{"formula": "Br₂LiO₄Sb₃", "sg": "Amm2", "case": "+2% (100) biaxial strain", "xc": "DD-RSH-CAM", "calculated lowest direct band-gap energy E_dir [eV]": 3.820}
{"formula": "potassium hexafluorogallate (K₃GaF₆)", "sg": "I4/m", "xc": "r2SCAN0", "calculated lowest direct band-gap energy E_dir [eV]": 9.627}
{"formula": "rhombohedral Lu₆MoO₁₂", "xc": "r2SCANh", "calculated lowest direct band-gap energy E_dir [eV]": 3.371}
{"formula": "O₂SSeTe₂", "sg": "Pm", "case": "-1% (001) biaxial strain", "xc": "CAM-B3LYP", "calculated lowest direct band-gap energy E_dir [eV]": 5.175, "median ħω of optical transitions [eV]": 7.809}
{"formula": "B₂CSe", "sg": "I-42d", "case": "fixed B₂CS cell", "xc": "DFT (r2SCAN)", "calculated lowest direct band-gap energy E_dir [eV]": 0.985}
{"formula": "LaMg₂P₃Zn", "sg": "P6₃/mmc", "xc": "hybrid DFT (HSE06)", "calculated lowest direct band-gap energy E_dir [eV]": 2.071, "hole effective mass (harmonic mean over directions) [mₑ]": 0.303}
{"formula": "K₇Li₅O₁₆Sb₄", "sg": "P2", "xc": "r2SCANh", "calculated lowest direct band-gap energy E_dir [eV]": 3.926}
{"formula": "AlAsBa₂Sn", "sg": "P2₁/m", "xc": "PBEsol+D3(BJ)", "remark": "doubtful: the gap is so narrow that the bands may be crossed or inverted", "calculated lowest direct band-gap energy E_dir [eV]": 0.341}
{"formula": "C₁₆H₄₈Ge₄Tl₂P₂", "sg": "P-1", "xc": "GW (G₀W₀@PBE)", "calculated lowest direct band-gap energy E_dir [eV]": 5.092}
{"formula": "sodium gallate (NaGaO₂)", "sg": "R-3m", "case": "fixed AgGaO₂ cell", "xc": "hybrid DFT (HSE06)", "calculated lowest direct band-gap energy E_dir [eV]": 2.898}
{"formula": "C₄₈H₂₀Cl₄", "sg": "P-1", "case": "under 4 GPa pressure", "xc": "rVV10", "remark": "doubtful: the cell isn't fully relaxed", "calculated lowest direct band-gap energy E_dir [eV]": 1.933}
{"formula": "AlIn₄P₄Sb", "sg": "Imm2", "xc": "HSEsol", "calculated lowest direct band-gap energy E_dir [eV]": 0.893}